Calculated properties

compound & space group & system & method & on-site force constant (stiffest axis, with all other atoms held) [eV/Å²] & on-site force constant (middle axis, with all other atoms held) [eV/Å²] & on-site force constant (softest axis, with all other atoms held) [eV/Å²] \\
\hline
gallium nitride (GaN) & - & iron–beryllium complex (Fe_{Ga}–Be_{i}), charge +2, Cs symmetry, atom: the defect's Be, with 3 N and 6 Ga as neighbours & r2SCAN meta-GGA & 18.6 & 17.2 & 8.23 \\
3C-silicon carbide & - & carbon–oxygen complex (CSi–OC), 3C polytype, charge +2, C3v symmetry, atom: the defect's C, with 3 C as neighbours & r2SCAN meta-GGA & 30.9 & 30.8 & 21.8 \\
2H-tungsten diselenide & - & molybdenum–phosphorus complex (MoW–PSe), 2H polytype, at the measured lattice, charge 0, Cs symmetry, atom: the defect's P, with 2 W and 1 Mo as neighbours & r2SCAN meta-GGA & 13.3 & 12.9 & 12.3 \\
hexagonal lanthanum oxide & - & zirconium–oxygen complex (Zr_{La}–O_{i}), charge +1, at a 6-fold site of O, C1 symmetry, atom: the defect's O, with 1 O, 1 Zr and 3 La as neighbours & r2SCAN meta-GGA & 27.8 & 8.93 & 5.10 \\
bixbyite In2O3 & Ia-3 & interstitial O, charge -2, C3 symmetry, atom: the defect's O, with 4 In and 6 O as neighbours & r2SCAN meta-GGA & 17.4 & 17.3 & 10.3 \\
HfO2 & Pca21 & C on O's site, charge -2, at a 4-fold site of O, C1 symmetry, atom: the defect's C, with 4 Hf as neighbours & r2SCAN meta-GGA & 29.6 & 22.4 & 19.8 \\
zinc-blende InP & F-43m & P on In's site next to Se on P's site, charge +1, C3v symmetry, atom: the defect's P, with 3 P as neighbours & r2SCAN meta-GGA & 9.99 & 9.99 & 7.56 \\
germanium (Ge) & - & sulfur–sulfur complex (SGe–SGe), at the measured lattice, charge +2, D3d symmetry, atom: the other of the defect's two S, with 3 Ge as neighbours & r2SCAN meta-GGA & 8.50 & 8.49 & 4.40 \\